[LAK] vacancy on an O site in a stack of amorphous HfO2 with TiN(001) electrodes on both sides, 9.2 Å from the electrode's outer plane at interface 1, in the amorphous HfO2, at a site bonded to 3 Hf, 8.6×10¹³ per cm² (remark: one site in one model; includes a wider rearrangement of the stack; a lone defect's would differ; not checked against measurements): E_f at the electrode's E_F (O2 molecule reference) = 6.38 eV, O scavenging energy, site to electrode interstitial (negative if favorable) = 8.29 eV, energy cost of moving oxygen from this site into an existing nitrogen vacancy in the electrode (negative when favourable) = 1.86 eV, ΔE_seg of O from this site to the nearer interface (negative = favourable) = 2.14 eV